Interstitial N in wurtzite GaN (P63mc) (charge +1, spin 1, about Cs symmetry, nucleus: Ga with 4 N at 1.92 to 1.95 Å, 4.58 Å from the atom with the most spin, mean of 2 alike) was studied in r2SCAN on HSE06 geometries, where its ⁶⁹Ga quadrupole coupling constant equals -6.69 MHz and its spin density integrated over the atom's Voronoi cell equals 0.004 electrons.